At the r²SCAN+rVV10 level, Sn3S4(0001) (R-3m) shows a work function of 5.49 eV.
At the GGA-PBEsol level, Heusler YbAu2In(111) (remark: perhaps lowered by a distortion) shows a surface energy of 1.04 J/m².
At the r²SCAN+rVV10 level, PdB12S11O54 (P1) shows a volume of 10.5 Å³ per atom.
According to r²SCAN, TiTa2W2Cu2 (I4/mmm) has a density of 13.81 g/cm³, an energy above competing phases of 328 meV/atom, a cohesive energy of 6.12 eV/atom and a states at Fermi level of 0.75 per eV per atom.
According to r²SCAN, YCuSb2(102) (P4/nmm) has a surface energy of 0.70 J/m².
According to r²SCAN, ZnGaAsS(01-18) (R3m) has a surface energy of 0.60 J/m².
According to r²SCAN, YNiGa2 (Cmcm) has a density of 6.95 g/cm³, an energy above competing phases of 14 meV/atom, a cohesive energy of 4.31 eV/atom and a states at Fermi level of 0.35 per eV per atom.
According to r²SCAN, NbCoRu(011) (Imma) has a surface energy of 2.74 J/m².